Computed values

## diamond cubic Si (Fd-3m), Te on Si's site, charge 0, atom: Si with 3 Si at 2.34 Å and 1 Te at 2.64 Å, 2.6 Å from the defect
r2SCAN ΔSCF results
remark: such values missed their lab check; one k-point can split like atoms by about 0.3 eV; the frozen core may make Si's shifts 10 to 20% too large; less sure, as charge may have moved towards the hole
Si 2p core-level shift (CLS) referenced to the ideal bulk crystal: 0.28 eV
final-state term of the Si 2p CLS (referenced to the defect-free bulk): -0.39 eV

## dissociation of aqueous [SnCl2(OH)2(H2O)2] into H⁺ and [SnCl2(OH)3(H2O)]⁻
PBE0-D3(BJ)/SMD//B3LYP-D4 with 12 explicit outer waters results
remark: the same calculation in ωB97M-V/SMD missed its lab check; the method's mean absolute error on like measurements is 2.2 log units
−log₁₀ Ka (T = 25 °C): 1.2

## a-InZnO (In:Zn = 1:2), O atom (bonded to 3 In and 1 Zn; 3.10 Å from the defect) at an O vacancy (charge 0; the missing O was bonded to 4 In; nearest metals In at 1.7 Å, In at 1.8 Å, In at 2.5 Å, Zn at 2.9 Å and In at 2.9 Å)
r2SCAN results
remark: such values missed their lab check; a learned potential made the glass; includes a lasting rearrangement of the glass
¹⁷O quadrupole coupling constant (C_Q): -2.07 MHz
quadrupole asymmetry parameter η: 0.28

## yttrium aluminum garnet (Al5Y3O12), Na(Y) center, with the pure elements as reservoirs
r2SCAN with HSE06 band edges results
remark: not checked against measurements
defect formation energy at mid-gap: 6.61 eV
defect charge state q (EF at midgap): -2 e